DFT results

Ca1 Mg2 Sb2 (space group P-3m1), -1.2% biaxial strain in the (10-10) plane by PBE0@PBE -> computed energy gap 1.79 eV
ordered Hf0.5Ti0.5Si (space group P21/m), -1.6% uniaxial strain along [100] by PET-OMAD-S (machine-learned potential) -> volume per atom 15.5 Å^3/atom
ordered Si0.5Ge0.5 (space group P3m1) by DFT-PBE -> crystal density 3.808 g/cm^3, ⟨dNN⟩ 2.415 Å, a 3.959 Å, unit-cell edge length c 9.705 Å, average distance from the Ge site to its 4 nearest neighbors 2.436 Å
ordered Zr1.5Ti0.5N (space group Imma), Ima2 order by WC -> density of states within about 0.4 eV of the Fermi energy 0.536 states/eV per atom
delta-molybdenum mononitride (space group P63mc) by r2SCAN+D3(BJ) -> density of states within about 0.4 eV of the Fermi energy 0.365 states/eV per atom, energy relative to the P63/mmc phase -10.45 meV per atom
Nb1 S8 W3 (space group P-6m2) by GFN1-xTB (tight binding) -> C33 85.68 GPa, C44 6.46 GPa
ordered Na0.5Li0.5NbO3 (space group R3) by DFT-PBEsol -> conduction-band effective mass 1.19 m_0
ordered Sc0.8Al0.2N (space group R-3m), +1% biaxial strain in the (0001) plane by DFT-PBE -> volume per atom 11.1 Å^3/atom